Calculated properties

Compound & Symmetry & System & lab value & Functional & Remark & Result \\
\hline
α-molybdenum disilicide & I4/mmm, tetragonal & (001) facet, 15.6 Å film & MoSi2 (I4/mmm): work function = 4.73 eV & r2SCAN & - & WF 4.58 eV \\
CoCu & Pmmn & (001) surface, 10.0 Å film & - & PBEsol & - & computed band gap 0.00 eV \\
BiSbS3 & C2/m, monoclinic & 2D form, 1 layer & - & PBEsol+D3 & doubtful: it includes the strain energy of another functional's geometry & formation enthalpy -0.37 eV/atom \\
AlIn3N4 & P-43m & - & - & r2SCAN+D3(BJ) & - & calculated Vickers hardness (empirical relation) 10.22 GPa; aggregate compressional wave velocity VP 6.271 km/s; polycrystalline transverse sound velocity 3.270 km/s; elastic-constant Debye temperature TD 451.8 K \\
Al3NiPt & P3m1, trigonal & - & - & r2SCAN & - & formation enthalpy -0.86 eV/atom \\
ordered W0.5Mo0.5O3 & P4mm, tetragonal & vanadium-on-W substitution, 1 in 4 & - & PBEsol & - & substitutional energy 1.59 eV \\
InGa4AlP6 & P1 & neutral Ga vacancy (site 3 of 4), 24-atom cell & - & PW91 & doubtful & cell spin magnetic moment 0.214 Bohr magnetons; largest on-site spin moment 0.032 Bohr magnetons \\
ordered In0.5Al0.5P & P3m1, trigonal & (11-20) facet, 18.0 Å film & - & PW91 & - & IP 5.29 eV \\